According to DFT-r2SCAN, PbCdSeTe (R3m, rhombohedral) (+0.8% uniaxial deformation along [0001]) has a minimum optical phonon frequency ω_min at the Γ point (imaginary modes negative) of 42.27 cm⁻¹.